First-principles data

DFT (PBE) run on Al3AsSb2 [P3m1] finished: atomic volume = 27.8 Å³ per atom
DFT (PBE) run on Ni2PtCoSi4 [P21/m] finished: DOS near E_F (about ±0.4 eV) = 0.307 states/eV per atom